{"compound": "(001)-oriented Cu2CdSiTeS3 surface", "space_group": "No. 8", "method": "r2SCAN meta-GGA", "surface energy σ [J m⁻²]": 0.3}
{"compound": "(105)-oriented V3WRe5Al surface", "space_group": "No. 139", "method": "r2SCAN meta-GGA", "surface energy σ [J m⁻²]": 3.7}
{"compound": "Mg15Ni16PdO32", "space_group": "I4/mmm", "method": "r2SCAN+U", "mean atomic volume [Å3/atom]": 9}
{"compound": "Hf2Ta4C5", "space_group": "No. 5", "method": "r2SCAN meta-GGA", "ΔEf [eV atom⁻¹]": -0.9}
{"compound": "ScAg3Hg2", "space_group": "C2/m", "system": "(101) surface", "method": "r2SCAN meta-GGA", "WF [eV]": 3.9}
{"compound": "BaPd4Ge12", "space_group": "No. 204", "method": "r2SCAN meta-GGA", "shear modulus G [GPa]": 10, "modulus of elasticity [GPa]": 29}
{"compound": "KBa5(BO3)3Te", "space_group": "No. 140", "method": "HSE06 hybrid DFT", "mean atomic volume [Å3/atom]": 19}
{"compound": "defect chalcopyrite mercury thiogallate", "method": "r2SCAN meta-GGA", "ΔEf [eV atom⁻¹]": -0.7}